TPSS run on corundum-type indium(III) oxide (space group R-3c, No. 167) (remark: doubtful: it includes the strain energy of another functional's geometry) finished: formation energy = -1.62 eV per atom [expt.: formation enthalpy = -925.92 kJ/mol (α, 298 K)]
DFT (r2SCAN) run on rhombohedral B4P2AsSb (space group R3m, No. 160), (11-20) surface plane, 8.4 Å film finished: ionization potential = 5.22 eV
GAM run on tetragonal YZr2N3 (space group I4/mmm, No. 139) finished: density of states within about 0.4 eV of the Fermi level = 0.279 states/eV per atom
DFT-LDA run on rhombohedral ordered Ag3In0.5Al0.5 (space group R-3, No. 148) finished: density of states within about 0.4 eV of the Fermi level = 0.268 states/eV per atom
hybrid DFT (HSE06) run on La3AuZn2 (space group P4/mmm) finished: calculated band gap = 0.00 eV
DFT (r2SCAN) run on Ba2GeTe5 (space group Cm), neutral Ba vacancy, 32-atom cell finished: density of states within about 0.4 eV of the Fermi level = 0.342 states/eV per atom
DFT (r2SCAN) run on CrB-type zirconium monosilicide, Ga_Si center, 1 in 12 finished: density of states within about 0.4 eV of the Fermi level = 0.302 states/eV per atom
PBEsol+SOC run on monoclinic zirconium germanate (ZrGeO4) (space group C2/c, No. 15), Ta_Zr center, 1 in 4 finished: net spin moment of the cell = 0.988 μB, largest spin moment on one atom = 0.650 μB, largest orbital moment on one atom, in size = 0.193 μB
MACE-MPA-0 (machine-learned potential) run on ZrCo5 (space group F-43m), neutral Co-on-Zr antisite, 24-atom cell, Co-rich finished: formation energy = 1.45 eV
r2SCAN+SOC run on orthorhombic HfZr4CN4 (space group Imm2, No. 44), (010) surface plane, 6.8 Å film finished: calculated band gap = 0.00 eV
DFT (PBEsol) run on orthorhombic Co7Cu (space group Imm2, No. 44), (100) surface plane, 6.1 Å film finished: surface energy = 2.84 J/m²
MACE-MPA-0 (machine-learned potential) run on tetragonal Nb3Se2 (space group I4/mmm, No. 139) (remark: doubtful: it includes the strain energy of another functional's geometry) finished: formation energy = -0.63 eV per atom
DFT (r2SCAN) run on alpha-WB (space group I41/amd) finished: lattice constant a = 3.129 Å, lattice constant c = 16.90 Å, density = 15.63 g/cm³, mean distance to the nearest neighbour = 2.102 Å, shortest distance between two atoms = 1.888 Å [expt.: a = 3.1, c = 17 Å (tetragonal), density = 15.2 g/cm³ (298 K)]
hybrid DFT (HSE06) run on tetragonal Sc5CN4 (space group I4/m, No. 87), Va_Sc^{0} center (next to 2 C and 4 N), 30-atom cell (remark: doubtful: the run may have ended in a false, metastable or unconverged electronic or spin state) finished: density of states within about 0.4 eV of the Fermi level = 0.216 states/eV per atom
DFT-LDA run on tetragonal Hf2Ti3CN4 (space group I4mm, No. 107) (remark: doubtful: it includes the strain energy of another functional's geometry) finished: formation energy = -1.92 eV per atom
WC run on rhombohedral Al7P3AsSb3 (space group R3m, No. 160), S_P center (site 2 of 3), 1 in 9 (remark: doubtful: it includes the strain energy of another functional's geometry) finished: substitution energy = 0.18 eV